DFT results

formula  system  functional  remark  length of the shortest silver–silver bond [angstrom]  d_max(Ag–Ag) [angstrom]  length of the Ag-Ti bond to the adsorbed species [angstrom]
bare Ag(111)  surface Ag atom (bonded to 9 Ag, and to Ti of the adsorbate; level with the adsorbate-free surface's top heavy atom; one of 2 alike) beside the adsorbed product of the step TiCl4 → TiCl3* + Cl*, coverage 0.87 per nm²  r²SCAN+rVV10  the product may have lower forms  2.85  2.92  3.27